Calculated properties

crystal & space group & theory & volume-normalized absorption cross section of a small nanosphere in water (400–700 nm) [μm²/μm³] & volume-normalized absorption cross section of a small nanosphere in water (700–1350 nm) [μm²/μm³] \\
\hline
ordered La₃NSe₁.₅S₀.₅ & C2/m, No. 12 & DFT-r2SCAN & 13 & 22 \\
ZrTaCr & Imma, No. 74 & DFT-r2SCAN & 13 & 3.6 \\